monoclinic barium gold germanide BaAu4Ge2 (space group C2/m) was studied in r²SCAN, where its N(E_F) equals 0.22 per eV per atom.

Within r²SCAN, orthorhombic intermetallic Ti12NbSn3 (space group Pmmm) is found to have a N(E_F) of 0.98 per eV per atom.